Q: What does r2SCAN and r2SCAN+rVV10 give for orthorhombic molybdenum difluoride dioxide (Cmcm, #63)?
A: The ε∞ is 3.55, the ionic permittivity is 2.75, the n is 1.88, the refractive index anisotropy (Δn) is 0.350, the reflectance R (hν < Eg) is 0.094 and the electronic polarisability is 6.93 Å³ per formula unit.

Q: What does HSE06 give for monoclinic Na2GeS3 (P21/c, #14)?
A: The ε∞ is 3.84, the n is 1.96, the refractive index anisotropy (Δn) is 0.087, the reflectance R (hν < Eg) is 0.105 and the electronic polarisability is 16.3 Å³ per formula unit.

Q: What does HSE06 give for rhombohedral Na3VO3S (R3c, #161)?
A: The ε∞ is 3.05, the n is 1.75, the refractive index anisotropy (Δn) is 0.138, the reflectance R (hν < Eg) is 0.074 and the electronic polarisability is 12.3 Å³ per formula unit.

Q: What does r2SCAN and r2SCAN+rVV10 give for tetragonal Tl2CdSnTe4 (I-42m, #121)?
A: The ε∞ is 11.7, the ionic permittivity is 16.6, the n is 3.42, the refractive index anisotropy (Δn) is 0.168, the reflectance R (hν < Eg) is 0.300 and the electronic polarisability is 48.7 Å³ per formula unit.